At the HISS level, Te on O's site in monoclinic HfO2 in P21/c (on the O site with 4 Hf neighbours at a mean 2.20 Å, net spin 1 μB at charge +3 and 0 μB at charge +2, in a metastable form at charge +2) (remark: it has rearranged away from the named sites; one charge is never the lowest (negative U); such values missed their lab check) shows a full width at half maximum of the emission band at 0 K for electron capture at charge +3 of 0.57 eV.

According to ωB97M-V//ωB97X-D3(BJ), gaseous HfCl3 (name: hafnium trichloride) has a Hf 5d weight in the excess-electron MO of the relaxed anion of 52 %, a Hf 6s weight in the excess-electron MO of the relaxed anion of 42 %, a weight of the relaxed anion's excess-electron orbital outside the span of the occupied free-atom shells of 6 % and an rms radius of the anion orbital holding the extra electron after geometry relaxation of 2.0 angstrom.

At the DFT-PBEsol level, C at the (20-21)[1-210] symmetric tilt grain boundary in hcp Ru (one solute atom per 0.72 nm²) (remark: the same calculation in r2SCAN missed its lab check) shows an impurity segregation energy at the preferred site with respect to an interstitial position in bulk Ru (negative = exothermic) of -1.34 eV.

At the DFT (r2SCAN) level, a hydrogen interstitial (H$_{\mathrm{i}}$) in cubic yttria (charge +1) (remark: such values missed their lab check) shows an initial-state O 1s core-level shift ΔE$_B$ with respect to the perfect crystal for the atom at 1.0 Å from the defect centre of 2.08 eV, an initial-state O 1s core-level shift ΔE$_B$ with respect to the perfect crystal for the atom at 1.9 Å from the defect centre of 0.53 eV, an O 1s ΔBE (initial state, defective minus perfect crystal, 2-atom average at 2.8 Å from the defect center) of 0.30 eV, an initial-state O 1s core-level shift ΔE$_B$ with respect to the perfect crystal for the atom at 3.0 Å from the defect centre of 0.26 eV, an initial-state O 1s core-level shift ΔE$_B$ with respect to the perfect crystal for the atom at 3.4 Å from the defect centre of 0.21 eV and an initial-state O 1s core-level shift ΔE$_B$ with respect to the perfect crystal for the atom at 3.6 Å from the defect centre of 0.27 eV.

According to DFT (r2SCAN), Ir (iridium) in Fm$\bar{3}$m (under a constant hydrostatic tension of 2 GPa, in tension along [111], other stresses relaxed, stress and strain counted from the hydrostatic state) (remark: past the first instability in r2SCAN) has an effective elastic modulus of the slowest sound wave at tensile strain ε = 7.5% of 111.4 GPa and an effective elastic modulus of the slowest sound wave at tensile strain ε = 12.5% of 44.7 GPa.

According to DFT (LDA), anatase-phase TiO$_2$ in which zirconium replaces 1 of the titanium atoms in 8 formula units ((101) film at 0% biaxial strain, space group P-42m, the ideal anatase cell's axes, single domain at 0 K and fixed strain) (remark: the same calculation in r2SCAN+rVV10 missed its lab check) has a relative permittivity normal to the film between −1 and +1 MV/cm of 56.8, a P$_{ind}$ normal to the film (E = 1 MV/cm, stiffer sense) of 4.86 μC/cm² and a stored energy density U (E = 1 MV/cm, out of plane, stiffer polarity) of 2.38 J/cm³.

At the CCSD(T)//PBE0-D3(BJ) level, the gas-phase reaction GaEt3 + NH3 → GaEt2(NH2) + C2H6 (remark: not checked against measurements) shows a reaction enthalpy ΔH$_r$ at T = 298 K of -72.3 kJ/mol.

According to optB88-vdW//rev-vdW-DF2, WI(ads) on Si-terminated WSi$_2$(112), tetragonal phase (remark: the same calculation in rev-vdW-DF2 missed its lab check) has a reaction energy of formation from solid tungsten, gaseous HI and gaseous H$_2$ of -1.24 eV.

According to harmonic transition-state theory on rev-vdW-DF2, the Mo(CH$_2$CHCH$_2$) + O → Mo(CH$_2$CCH$_2$) + OH reaction with all species adsorbed on Mo(111) (remark: this method missed its lab check on barriers) has a base-10 logarithm of the per-site forward rate constant in s⁻¹ at 200 °C and unit coverages of 0.9, a base-10 logarithm of the per-site forward rate constant in s⁻¹ at 300 °C and unit coverages of 3.0, a base-10 logarithm of the per-site forward rate constant in s⁻¹ at 400 °C and unit coverages of 4.4 and a log10 of the reverse rate constant in s⁻¹ at 300 °C, per site at unit coverages of 7.8.

At the HISS level, H interstitial (H_i) near the interface, m-HfO$_2$(001) on a-SiO$_2$ (1.6 Å into the amorphous SiO2 from interface 1, bonded to 1 O at charge +1, bonded to 1 Si at charge -1) (remark: one site in one model; a metastable level in HSE06; includes a wider rearrangement of the stack; the H stays a proton, with its electrons on the stack's own atoms; the same calculation in HSE06 missed its lab check) shows a +1/0 transition energy with respect to the valence-band top of monoclinic HfO$_2$ of 6.17 eV and a 0/-1 transition energy with respect to the valence-band top of monoclinic HfO$_2$ of 3.81 eV.

According to harmonic transition-state theory on rev-vdW-DF2, the reaction Ni(CO)4* → Ni(CO)3* + CO* on Ni/Si-terminated NiSi(111) (remark: this method missed its lab check on barriers) has a log10 of the forward rate constant in s⁻¹ at 200 °C of 10.7, a log10 of the forward rate constant in s⁻¹ at 300 °C of 11.1, a log10 of the forward rate constant in s⁻¹ at 400 °C of 11.4, a log10 of the reverse rate constant in s⁻¹ at 300 °C, per site at unit coverages of 4.3 and a log10 of the reactive sticking coefficient at 300 °C of 0.0.

At the r²SCAN-D4//ωB97X-D3(BJ) level, the gas-phase dissociative electron attachment e⁻ + CrO2HEt → CrO2H⁻ + C2H5 (remark: not checked against measurements; the double hybrid and the other functionals disagree) shows a minimum energy thermochemically required for the reaction at 0 K of -0.32 eV.

At the ωB97M-V//PBE0-D3(BJ) level, the gas-phase reaction WBr5 → WBr4 + Br (remark: not checked against measurements; spin-orbit coupling is treated only roughly) shows a reaction enthalpy Δ$_r$H at T = 298 K of 171.1 kJ/mol.

At the hybrid DFT (HSE06) level, Y on Ga's site in zinc-blende GaAs in F-43m (neutral) (remark: from a small supercell, whose images affect the defect strongly) shows an on-site IFC of Y (isotropic) of 10.4 eV/Å².

According to rev-vdW-DF2, the elementary step NbCl$_2$* + * → NbCl* + Cl* on NbSi$_2$(10$\bar{1}$2) with Si termination (remark: the saddle has no imaginary mode on a rigid slab) has a transition-state Nb–Cl bond length for the bond being broken of 3.38 angstrom, a net Bader charge of the adsorbate at the transition state of -0.19 e and a zero-point energy correction to the forward activation energy of -0.02 eV.

At the HSE06 on r²SCAN geometries level, an In atom (neighbours O at 2.09, 2.13, 2.20, 2.25, 2.30 and 2.44 Å; nearest metal Zn at 2.88 Å; 3.87 Å from the defect) at an O vacancy (charge +1; the missing O was bonded to 1 In and 3 Zn; nearest metals In at 2.1 Å, Zn at 2.1 Å, Zn at 2.4 Å, Zn at 3.0 Å and Zn at 3.1 Å) in amorphous InGaZnO4 of low density (4.75 g/cm³) (remark: a learned potential made the glass; it may ionize in a larger cell; this form is never the stable one in HSE06) shows a s-orbital spin population in the atom's PAW sphere of 0.005 electrons, an atomic p spin population (PAW sphere) of -0.001 electrons and a d-projected spin population within the atomic PAW sphere of 0.000 electrons.